formula & case & method & remark & log10[k(250 °C)/s⁻¹] for the adsorbed precursor state reacting \\
\hline
amorphous HfO2 with 6.7 OH per nm² & reaction OctPO3H2 → C8H18O3P* + H* (by O-H scission; OctPO3H2 = octylphosphonic acid), 2.39 nm² cell, gas at 10 Pa & transition-state theory on HSE06-D3(BJ)//r2SCAN+rVV10 & r2SCAN+rVV10 missed its lab check on sticking probabilities; a lower path may exist; one patch of a glass that a learned potential made; with estimated vibrations & 12.9 \\
a-SiO2 with an OH site density of 4.1 sites/nm² & reaction O-H* + CCTBA → O-Co2(CO)6(C6H10·H)* (CCTBA = dicobalt hexacarbonyl tert-butylacetylene) at a full inhibitor layer of (dimethylamino)trimethylsilane (bound by SiMe3(NMe2) + H* → SiC3H9* + C2H7N; 2.8 per nm²), in-plane cell area 1.45 nm², pressure of the gas 10 Pa & transition-state theory on HSE06-D3(BJ)//r2SCAN+rVV10 & not checked against measurements; a structure isn't fully relaxed; from a constrained structure, not a true saddle; one patch of a glass that a learned potential made; other bonds change too; the slab has a lower form; with estimated vibrations & -27.0 \\